Task: estimate the detailed balance with unit sticking on r²SCAN+rVV10//rev-vdW-DF2 result for Al(CH3)ClF adsorbed on the Al/Ru-terminated RuAl(110) surface (remark: the same calculation in rev-vdW-DF2 missed its lab check on binding energies; the slab's lower magnetic state isn't used).
Answer: log10 k_des(200 °C) in s⁻¹ -5.3, log10 k_des(300 °C) in s⁻¹ -1.3 and log10 k_des(400 °C) in s⁻¹ 1.4

Task: estimate the r2SCAN meta-GGA result for interstitial W in InAl3P4 (space group P-43m) (an ordered alloy) (remark: the spin is unsure; a lower state may be missing).
Answer: number of unpaired electrons in the +3 charge state 3, number of unpaired electrons in the +2 charge state 2, number of unpaired electrons in the +1 charge state 1, number of unpaired electrons in the 0 charge state 0.0, local magnetic moment on the W atom in charge state +3, within its PAW sphere 2.04 μB and local magnetic moment on the W atom in charge state +2, within its PAW sphere 1.36 μB

Q: What does RPBE give for a single Cu atom adsorbed at the B step edge (triangular microfacet) of Pd(111) (remark: the same calculation in r2SCAN+rVV10 missed its lab check on barriers; the slab's magnetism may be an artefact)?
A: The upper-terrace surface diffusion activation energy, hop mechanism is 0.102 eV, the activation energy for adatom hopping along the foot of the step is 0.302 eV, the step-descent barrier by hopping, from the upper step edge is 0.484 eV, the Ehrlich–Schwöbel barrier via hopping (saddle-point energy at the step minus that on the terrace) is 0.408 eV, the step-edge exchange barrier for downward transport, referenced to the adatom at the upper edge is 0.302 eV and the Ehrlich–Schwoebel barrier for exchange (step-descent saddle energy minus terrace saddle energy) is 0.226 eV.

Q: What does rev-vdW-DF2 give for an ordered monolayer of the alcohol C18H38O (R-OH → RO* + H*, R = octadecyl, H* on a surface anion) on bare β-Ga2O3(010) (4.37 molecules per nm², 3 per cell)?
A: The number of gauche torsions along the tails, N_g is 0 per cell, the average number of bonds formed with the substrate is 1.33 per molecule and the bond length ⟨r(O_mol–Ga_surf)⟩ is 1.92 Å.